Computed values

Q: What does DFT (r2SCAN) give for Mo replacing Fe (Mo_Fe) (next to 8 Fe) in gupeiite (Fe₃Si) (1 in 24)?
A: The substitution energy E_sub is 0.98 eV.

Task: estimate the MACE-MPA-0+D3(BJ) (machine-learned potential) result for Se replacing O (Se_O) (site 4 of 4) in Hf2 O6 Pb1 Sr1 [Amm2, orthorhombic] (1 in 18).
Answer: substitution energy E_sub 4.51 eV

Q: What does DFT (r2SCAN) give for Cr replacing Mo (Cr_Mo) (next to 6 Mo, 4 Nb and 4 Ti) in Mo3 Nb1 Ti2 [C2, monoclinic] (1 in 12)?
A: The substitution energy E_sub is 0.77 eV.

Q: What does DFT (r2SCAN) give for Zr replacing Ti (Zr_Ti) in Co6 Nb1 Ti1 [Fm3̄m, cubic] (1 in 4)?
A: The substitution energy E_sub is 0.50 eV.